DFT-PBE predicts that Zn4CdSSe4 (space group #160) has a m_e* of 0.09 m0.
DFT-PBE predicts that Sn2ZrGeSi2N8 (space group #6) (-4.5% [001] uniaxial strain, lateral dimensions fixed) has a m_e* of 0.30 m0.
DFT (r2SCAN) gives LaY5Al2O12 (space group Cm) a m_e* of 0.57 m0.
DFT-PBEsol gives La2ScAlO6 (space group R-3) (+0.8% biaxial strain in the (0001) plane) (remark: doubtful) a m_e* of 2.25 m0.
DFT (LDA) gives monoclinic zirconium(IV) oxide (space group #14) (-1% uniaxial strain parallel to [001]) a m_e* of 1.37 m0.
DFT (LDA) predicts that lithium bismuthate (LiBiO3) (space group #148) has a m_e* of 0.35 m0.
DFT-PBE predicts that Mg2CaSb2 (space group #164) (+2.4% uniaxial strain parallel to [1-100]) has a m_e* of 0.30 m0.
DFT-PBEsol gives KNbO3 (space group Pm-3m) (-2.4% uniaxial strain along [111]) (remark: doubtful: the result may have an error that comes from the set-up or the analysis) a m_e* of 0.38 m0.
DFT-PBE gives In4ZnMgO8 (space group #216) a m_e* of 0.20 m0.
DFT-PBEsol predicts that Al2GaInO6 (space group #146) (-3% uniaxial strain parallel to [11-20]) has a m_e* of 0.31 m0.
DFT-PBE predicts that Al2Ga3InN6 (space group #156) (biaxially strained by +2.4% in the (0001) plane) has a m_e* of 0.17 m0.
DFT-PBEsol gives Zn5Mg3O8 (space group #8) (-1.5% [100] uniaxial strain, lateral dimensions fixed) a m_e* of 0.23 m0.
DFT-PBE predicts that Al3In2BN6 (space group #156) (remark: doubtful: the gap is so narrow that the bands may be inverted) has a m_e* of 0.20 m0.
DFT (r2SCAN) gives Zr2AgInO6 (space group #121) (same cell size and shape as InAgTi2O6) a m_e* of 0.36 m0.
LAK predicts that SnTiCd2O6 (space group #146) (ε_biax = +2% in the (0001) plane, all other strains zero) has a m_e* of 0.36 m0.
DFT-PBEsol gives K4AgAuBi2 (space group C2/m) (+0.5% biaxial strain in the (100) plane) a m_e* of 0.23 m0.